With a mean-field microkinetic model on r²SCAN+rVV10//rev-vdW-DF2 (worse than guessing on published processes), we obtain for thermal ALD of Mo on Mo(110) from MoO2I2, then CH3OH (doses: 10 Pa for 2 s then 100 Pa for 10 s, with 5 s purges) (remark: this model missed its lab check; saturation is unsure, as dense layers rebuild the surface; no growth of Mo; that may be false, as this functional puts deposition too far uphill) a net Mo growth per cycle (200 °C) of 0.00 atoms/nm² and a net Mo growth per cycle (300 °C) of 0.00 atoms/nm².